crystal  space group  system  theory  average outward displacement of the defect's nearest neighbors [Å]  maximum host-atom displacement Δr_max [Å]
tetragonal InSbTe2  P4/mmm  neutral Sb on the In site (Sb_{In}), simulation box of 32 atoms  DFT (r2SCAN)  -0.038  0.044